First-principles data

At the r2SCAN level, Ga5PAs3Sb (Imm2) shows a speed of sound (longitudinal, polycrystalline) of 5.042 km s⁻¹, a transverse sound velocity v_t of the polycrystalline aggregate of 2.978 km s⁻¹ and a Θ_D (elastic) of 343.7 K. According to PET-OMat-S (machine-learned potential), WAu7 (Fm-3m) has a speed of sound (longitudinal, polycrystalline) of 3.085 km s⁻¹, a transverse sound velocity v_t of the polycrystalline aggregate of 0.969 km s⁻¹ and a Θ_D (elastic) of 126.0 K. According to PET-OMat-S (machine-learned potential), L12 PtCo3 has a speed of sound (longitudinal, polycrystalline) of 4.455 km s⁻¹, a transverse sound velocity v_t of the polycrystalline aggregate of 2.815 km s⁻¹ and a Θ_D (elastic) of 400.8 K. According to r2SCAN, Mn3Ir13 (Amm2, #38) (remark: not the ground state) has a speed of sound (longitudinal, polycrystalline) of 5.252 km s⁻¹, a transverse sound velocity v_t of the polycrystalline aggregate of 3.057 km s⁻¹ and a Θ_D (elastic) of 418.3 K.